First-principles data

Q: What does r2SCAN ΔSCF on r2SCAN+rVV10 geometries give for a C atom (in C2H6Si; bonded to 3 H and Si; one of 2 alike) of reacted SiHMe3 (split into C2H6Si (on Ru), H (on Ru) and CH3 (on Ru)) on bare RuAl(110) (coverage 1.00 per nm²) (remark: not checked against measurements; other products may be lower)?
A: The core-level C 1s binding-energy shift (relative to C bonded to 3 H and Si in gaseous SiHMe3, after adding the adsorbate-free surface's work function) is -1.67 eV, the initial-state part of the C 1s shift (relative to C bonded to 3 H and Si in gaseous SiHMe3, after adding the adsorbate-free surface's work function) is 0.56 eV and the final-state (screening) part of the C 1s shift (relative to C bonded to 3 H and Si in gaseous SiHMe3, after adding the adsorbate-free surface's work function) is -2.23 eV.